DFT results

RPBE on rescaled r2SCAN geometries gives diffusion of interstitial F in titanium trialuminide (TiAl3) (I4/mmm) (remark: not checked against measurements) a migration energy for three-dimensional diffusion excluding zero-point energy of 0.62 eV and an E_m for 3D diffusion (incl. r2SCAN ZPE) of 0.61 eV.